First-principles data

Re_i in amorphous Ta₃₆Si₁₄N₅₀, relaxed from the largest voids, mean over sites / PBEsol on r²SCAN geometries (remark: the same calculation in r2SCAN missed its lab check; a learned potential made the glass; the electronic state varies in some hops; the glass settled further at some sites; an estimate, as the glass settled further at some sites; single hops understate the barrier to diffusion) / saddle-point solution energy of the lowest-barrier hop vs. bulk Re: 2.43 eV
amorphous In-Zn-O with In:Zn = 1:1, O atom (bonded to 1 In and 3 Zn at 1.92 to 2.14 Å), defect-free, quenched sample 7 / HSE06 on r²SCAN geometries (remark: such values missed their lab check; a learned potential made the glass) / ¹⁷O quadrupolar coupling constant C_Q: 2.29 MHz
HfZrO₄ [Pc, monoclinic], point defect S(O), on the O site with 2 Hf + 1 Zr neighbours at a mean 2.11 Å, net spin 1 μB at charge +1 and 0 μB at charge 0 / HSE (remark: one charge is never the lowest (negative U); the host also self-traps holes; such values missed their lab check) / emission bandwidth at 0 K for hole capture by a center of charge 0: 0.45 eV
BeSe [F-43m, cubic], in tension along [110], other stresses relaxed / r²SCAN / tensile Cauchy stress σ at a strain of 1%: 1.38 GPa / tensile Cauchy stress σ at a strain of 2.5%: 3.31 GPa / tensile Cauchy stress σ at a strain of 5%: 6.13 GPa / tensile Cauchy stress σ at a strain of 7.5%: 8.54 GPa / tensile Cauchy stress σ at a strain of 10%: 10.5 GPa / tensile Cauchy stress σ at a strain of 12.5%: 12.2 GPa
hydroxylated monoclinic HfO₂(-111) surface (2.3 terminal OH/nm², 2.3 bridging OH/nm²), Si atom (bonded to C and 3 Cl, and to O of the surface) of intact adsorbed SiMeCl3, coverage 0.76 per nm² / PBEsol ΔSCF on r²SCAN+rVV10 geometries (remark: its lab check passed, but had no case like this; at best metastable, as a reacted form is lower) / Si 2p3/2 binding energy (referenced to the vacuum level of the adsorbate-free surface, calibrated to one measured line): 107.94 eV
gaseous Bi(SiH3)3, name: tris(silyl)bismuth / binary-encounter-Bethe (BEB) theory on G0W0 levels//ωB97X-D3(BJ) (remark: this method missed its lab check) / peak electron-impact total ionization cross section (TICS): 20.0 Å²
W [Im-3m, cubic], randomly distributed Cr_W substitutional defects, 25.0 per 100 lattice sites / r²SCAN on PBEsol geometries / approximate relative contribution of tungsten to the PDOS at EF: 60 % / approximate relative contribution of chromium to the PDOS at EF: 40 %
amorphous In-Zn-O with In:Zn = 5:1, O atom (of a hydroxyl; neighbours In at 2.23 Å (which has 6 O), In at 2.26 Å (5 O), In at 2.28 Å (5 O); H at 0.984 Å; 0.98 Å from the defect) at interstitial H (charge +1; as a hydroxyl; nearest metals In at 2.4 Å, In at 2.6 Å, Zn at 2.8 Å, In at 2.8 Å and In at 2.8 Å) / HSE06 on r²SCAN geometries (remark: such values missed their lab check; a learned potential made the glass) / ¹⁷O quadrupolar coupling constant C_Q: -5.05 MHz / η (EFG): 0.49
gas-phase ion-pair formation e⁻ + GeCl2(OEt) → GeCl(OEt)⁺ + Cl⁻ + e⁻ / CCSD(T)//ωB97X-D3(BJ) (remark: not checked against measurements) / thermodynamic threshold (T = 0 K): 7.85 eV
the reaction Ru(cod)(CO)3* → Ru(cyclo[CCH2CH2CHCHCH2CH2CH])(CO)3* + H* on Ru(0001) precovered with 10.1 H per nm², 1.59 nm² cell, cod: 1,5-cyclooctadiene / harmonic transition-state theory on rev-vdW-DF2 (remark: this method missed its lab check on clean surfaces' barriers; a bond is so stretched that an adsorbate may be little more than its pieces; a ligand is bound by another atom than usual; the barrier may be far too high, as the path may not begin at the reactant's lowest pose; the search may have missed a lower arrangement of the layer; only an estimate, as no saddle converged; may be too fast, as any rise to the separated fragments isn't counted) / log10 of the forward rate constant in s⁻¹ at 200 °C: 9.9 / log10 of the forward rate constant in s⁻¹ at 300 °C: 10.5 / log10 of the forward rate constant in s⁻¹ at 400 °C: 10.9
hydroxylated (001) face of anatase-phase TiO₂ bearing 4.7 terminal OH groups per square nanometer, C atom (bonded to O and 2 C; one of 2 alike) of intact adsorbed acetylacetone (enol), coverage 0.78 per nm² / HSE06 ΔSCF on r²SCAN+rVV10 geometries (remark: the real surface's full reconstruction is left out; less sure, as electrons probably drifted into a level that the hole pulls down) / C 1s binding energy (referenced to the vacuum level of the adsorbate-free surface, calibrated to one measured line): 293.31 eV
As₂Se₃ [C2/m, monoclinic], point defect B(Se), on the 4i site with 3 As neighbours at a mean 2.64 Å / r²SCAN+rVV10 with HSE06 band edges (remark: a charge may not be stable; a lower state may be missing; this method missed its lab check) / transition level ε(+3/+1) measured from the VBM: 0.27 eV / transition level ε(+3/+1) measured down from the CBM: 0.79 eV
breakdown of surface-bound SiH₃SiHSiH₃ to adsorbed SiH₃SiH and SiH₃ fragments on (010)-oriented ScSi (Sc/Si surface termination, unit cell edges c < a < b) / harmonic transition-state theory on rev-vdW-DF2 (remark: this method missed its lab check on barriers) / log10 of the forward rate constant in s⁻¹ at 200 °C: 9.7 / log10 of the forward rate constant in s⁻¹ at 300 °C: 10.1 / log10 of the forward rate constant in s⁻¹ at 400 °C: 10.4 / log10 of the reverse reaction rate per site in s⁻¹ at unit coverages and 300 °C: 4.9
4H-SiC, Fᵢ-S(C) pair, 4H polytype, charge 0, spin 1/2, on the hexagonal site of C, about Cs symmetry, nucleus: F with 3 Si at 1.88 to 1.95 Å, part of the defect, 4.38 Å from the atom with the most spin / PBEsol on HSE06 geometries (remark: probably depends on the cell's size; a mean over unlike nuclei or directions) / net spin within the atom's Voronoi cell: 0.004 electrons
sphalerite-type ZnO with Li and In occupying 16.7% and 16.7% of the cation sublattice, respectively, stress-free, one quasi-random Zn32Li8In8O48 cell / HSE06 on r²SCAN+rVV10 geometries (remark: not checked against measurements) / relative energy with respect to the wurtzite phase: 9.7 meV per formula unit
amorphous HfOF₂, reaction Hf* + F* + Ga(NMe2)3(g) → Hf(NMe2)* + GaF(NMe2)2(g) at a top Hf atom (originally bonded to 6 F), 1.39 nm² cell / HSE06-D3(BJ)//r²SCAN+rVV10 (remark: not checked against measurements; one site of one small amorphous model) / ligand-uptake reaction energy: 0.06 eV
hydroxylated α-Al₂O₃(0001) surface bearing 15.3 bridging OH per nm², reaction O-GaMe2* + H2O → O-GaMe(OH)* + CH4 (co-reactant's ligand exchange; following O-H* + GaMe3 → O-GaMe2* + CH4; the grafted Ga is bonded to one O and one OH of the surface), 1.37 nm² cell / transition-state theory on HSE06-D3(BJ)//r²SCAN+rVV10 (remark: r2SCAN+rVV10 missed its lab check on barriers) / log10 of the pseudo-first-order rate constant (s⁻¹) for reaction of a free site with the gas at 1 Torr and 100 °C: -4.4 / log10 of the pseudo-first-order rate constant (s⁻¹) for reaction of a free site with the gas at 1 Torr and 200 °C: -3.0 / log10 of the pseudo-first-order rate constant (s⁻¹) for reaction of a free site with the gas at 1 Torr and 300 °C: -2.1 / log10 of the pseudo-first-order rate constant (s⁻¹) for reaction of a free site with the gas at 1 Torr and 400 °C: -1.4 / base-10 logarithm of the forward reaction rate constant (s⁻¹) from the adsorbed complex at 100 °C: -1.4 / base-10 logarithm of the forward reaction rate constant (s⁻¹) from the adsorbed complex at 200 °C: 1.7
a-InGaZnO (In:Ga:Zn = 3:2:1), O atom (bonded to 1 In, 1 Ga and 1 Zn; 2.59 Å from the defect) at interstitial H (charge -1; as a hydroxyl; nearest metals Ga at 2.4 Å, In at 2.8 Å, Zn at 2.9 Å, Zn at 3.0 Å and Ga at 3.6 Å) / HSE06 on r²SCAN geometries (remark: such values missed their lab check; a learned potential made the glass; it may ionize in a larger cell; metals trap two of the electrons, and in HSE06 such forms are almost never as stable as charge +1; includes a lasting rearrangement of the glass) / ¹⁷O quadrupolar coupling constant C_Q: 4.77 MHz
Ru₂Al₃ [I4/mmm, tetragonal], Co diffusion by exchange with a vacancy, on Ru's site, paired with a vacancy of Ru, rich limits set by the pure elements or spontaneous vacancies, ignoring other compounds / RPBE on r²SCAN geometries (remark: the same calculation in r2SCAN missed its lab check; an upper bound; diffusion in real samples may be far faster) / activation energy of diffusion with equilibrium vacancies, Ru-rich: 5.19 eV / activation energy of diffusion with equilibrium vacancies, Al-rich: 3.51 eV
Ge [Fd-3m], ordered alloy with Se on 1 of 16 Ge sites, neutral Ge15Se cell of symmetry F-43m, in tension along [111], other stresses relaxed / r²SCAN / ε_trans along [1-10] at ε_axial = +15%: -2.3 % / ε_trans along [1-10] at ε_axial = +16.2%: -2.4 % / ε_trans along [1-10] at ε_axial = +17.5%: -2.5 % / ε_trans along [1-10] at ε_axial = +20%: -2.6 % / ε_trans along [1-10] at ε_axial = +22.5%: -2.7 %
reaction H2* → 2 H* on Si-terminated C54-TiSi2(111) precovered with 10.3 Cl per nm², 1.36 nm² cell / RPBE//rev-vdW-DF2 (remark: the surface itself rearranges; the layer rearranges into a lower form than its reference; an adsorbed state may be short-lived; the layer has a lower arrangement that the search missed; the barrier may be far too high, as the path may not begin at the reactant's lowest pose; counts from the reactant's rearranged layer; the top may be too high, as its layer is in a higher form than the reactant's; may include a further rebuilding of the surface) / transition-state energy relative to the adsorbed reactant: 0.64 eV
ScAl [Pm-3m, cubic], freestanding NW (wire axis ∥ [100], D = 0.76 nm), 8 atoms per repeat, as Al4Sc4 / PBEsol on rescaled r²SCAN geometries (remark: not checked against measurements) / formation energy per atom relative to the parent bulk crystal at 0 K: 1.040 eV atom⁻¹ / effective surface energy γ_eff at 0 K (excess energy per nominal area): 1.68 J/m²
amorphous Ga-Zn oxide (Ga:Zn = 1:1), H atom (neighbours Zn at 1.68 Å (which has 3 O), Zn at 1.72 Å (3 O); nearest O at 2.60 and 2.82 Å) at an O vacancy holding one H (charge 0; as H on metal; the missing O was bonded to 1 Ga and 3 Zn; nearest metals Zn at 1.9 Å, Zn at 2.1 Å, Ga at 2.1 Å, Zn at 3.0 Å and Ga at 3.3 Å) / HSE06 on r²SCAN geometries (remark: a learned potential made the glass; the structure isn't a minimum in HSE06; it may ionize in a larger cell; this form is never the stable one in HSE06) / spin-up minus spin-down s-electron count in the atomic PAW sphere: 0.003 electrons
(Be, Ge)-codoped w-AlN with Be on 4.17% and Ge on 4.17% of cation sites, stress-free, one quasi-random Al44Be2Ge2N48 cell, uniform polarization reversal through the layered hexagonal structure / r²SCAN (remark: not checked against measurements) / energy barrier to polarisation reversal, ΔEb: 256.4 meV per formula unit / energy offset of the reversed-polarization state from the starting state, without dopant migration: 0.5 meV per formula unit / half the switched polarization along c: 136.0 μC/cm2